1. NbSI2 (P1): r2SCAN+rVV10 magnetic moment 0.00 μB per atom